First-principles data

An O atom (bonded to 1 In and 2 Zn; 3.59 Å from the defect) at an O vacancy (charge +2; the missing O was bonded to 3 In and 1 Zn; nearest metals Zn at 2.1 Å, In at 2.4 Å, In at 2.5 Å, In at 3.0 Å and Zn at 3.7 Å) in indium zinc oxide (amorphous, 2 In per 1 Zn) was studied in LAK on r²SCAN geometries (remark: such values missed their lab check; a learned potential made the glass; includes a lasting rearrangement of the glass), where its quadrupole coupling C_Q of ¹⁷O equals 4.27 MHz.
Within HSE06 on r²SCAN geometries, an O atom (bonded to 3 Ga; 2.48 Å from the defect) at an O vacancy (charge +2; the missing O was bonded to 3 Ga; nearest metals Ga at 1.8 Å, Ga at 2.0 Å, Ga at 2.4 Å, Ga at 3.2 Å and Ga at 3.2 Å) in gallium zinc oxide (amorphous, 5 Ga per 1 Zn) (remark: such values missed their lab check; a learned potential made the glass) is found to have a quadrupole coupling C_Q of ¹⁷O of 6.44 MHz.
An O atom (bonded to 1 Ga and 2 Zn; 3.21 Å from the defect) at interstitial H (charge -1; as a hydroxyl; nearest metals Zn at 2.3 Å, Ga at 2.4 Å, Ga at 2.5 Å, Ga at 2.7 Å and Ga at 2.8 Å) in gallium zinc oxide (amorphous, 2 Ga per 1 Zn) was studied in LAK on r²SCAN geometries (remark: such values missed their lab check; a learned potential made the glass; metals trap two of the electrons; includes a lasting rearrangement of the glass), where its quadrupole coupling C_Q of ¹⁷O equals 4.26 MHz.
Within HSE06 on r²SCAN geometries, an O atom (bonded to 1 In and 2 Ga; 3.29 Å from the defect) at interstitial H (charge -1; as a hydroxyl; nearest metals In at 2.6 Å, In at 2.6 Å, Ga at 2.7 Å, In at 2.7 Å and Ga at 3.0 Å) in amorphous phase of In-Ga-Zn-O with 3:2:1 cation stoichiometry (remark: such values missed their lab check; a learned potential made the glass; it may ionize in a larger cell; metals trap two of the electrons, and in HSE06 such forms are almost never as stable as charge +1) is found to have a quadrupole coupling C_Q of ¹⁷O of 5.20 MHz.